Computed values

Crystal & Space group & Method & RPA bulk modulus [GPa] \\
\hline
Hf₄BN₃ & Pm3̄m & the RPA on the bulk modulus (on r²SCAN's orbitals) & 257 \\
AlGaTe₃ & Cc & the RPA on the bulk modulus (on r²SCAN's orbitals) & 31 \\